Computed values

Ba$_{2}$SrAl$_{2}$As$_{4}$ (#12), (010) facet, slab thickness = 8.3 Å
functional: r2SCAN meta-GGA
electron affinity: 2.9 eV

TaNb3Ru4 (P4/mmm), (110) surface, 8.6 Å film
functional: HSE06 hybrid DFT
calculated bandgap energy: 0.0 eV

ScCuOS (#166), O-site Cl, 1 in every 8 substituted
functional: r2SCAN meta-GGA
calculated largest E$_{g}$ near the Fermi energy: 0.771 eV
calculated HOMO-LUMO energy gap ΔE$_{HL}$: 0.771 eV

Hf3Ti2S10, Cl substituting for S (site 3 of 5) in a sheet, 1 in 20
functional: r2SCAN+D3(BJ)
remark: doubtful
calculated largest E$_{g}$ near the Fermi energy: 0.886 eV

RuIr2Cu2Al4 (C2), Mn substituting for Ru, 1 in 4
functional: r2SCAN meta-GGA
energy of substitution: -0.7 eV

ScInO (#166), (10$\bar{1}$1) facet, slab thickness = 11.8 Å
functional: DFT (PBEsol)
remark: doubtful
DOS within ~0.2 eV of E$_{F}$: 0.283 states/eV per atom

LaPt4Zn (Cmmm)
functional: vdW-DF3-opt2
DOS within ~0.4 eV of E$_{F}$: 0.430 states/eV per atom

ScNb$_{2}$O$_{6}$ (#14)
functional: r2SCAN meta-GGA
cell volume per atom: 12 Å³/atom

Ba$_{2}$Rh$_{3}$PdSb$_{4}$ (#115), neutral Sb-on-Rh antisite defect (5-fold site), relative to the pure elements, supercell of 30 atoms
functional: rMS-RPBEl
remark: doubtful: it includes the strain energy of another functional's geometry
E$_{f}$: 0.9 eV

W$_{6}$Mo (#139), (100) facet, slab thickness = 7.9 Å
functional: r2SCAN+SOC
DOS within ~0.2 eV of E$_{F}$: 0.871 states/eV per atom

HfTa$_{2}$Mn$_{3}$ (#123)
functional: MACE-MPA-0 (machine-learned potential)
VRH shear modulus G: 108.3 GPa
Young's modulus (Voigt–Reuss–Hill average): 279.5 GPa
second-order elastic constant C$_{11}$: 404.2 GPa
second-order elastic constant C$_{12}$: 136.3 GPa
second-order elastic constant C$_{13}$: 133.5 GPa
second-order elastic constant C$_{33}$: 389.7 GPa

La2Sn2O7 (Fd-3m), Re substituting for Sn, 1 in 8
functional: HSE06 hybrid DFT
remark: doubtful: two programs disagree under PBEsol
max. atomic spin moment m$_{s}$: 1.840 μ_B

Ti$_{6}$NiAl$_{2}$ (#189), neutral vacant Ti site (14-fold site), 27-site supercell
functional: HSE06 hybrid DFT
DOS within ~0.4 eV of E$_{F}$: 0.712 states/eV per atom

In$_{4}$NAs$_{3}$ (#38), neutral vacant In site (next to 2 N), relative to the pure elements, supercell of 32 atoms
functional: PET-OMAD-S (machine-learned potential)
E$_{f}$: 2.4 eV

YPd$_{3}$Au$_{4}$ (#71), (100) facet, slab thickness = 4.0 Å
functional: DFT (PBEsol)
WF: 4.5 eV

CaRu$_{4}$Sn$_{6}$ (#121)
functional: r2SCAN+SOC
cell volume per atom: 21 Å³/atom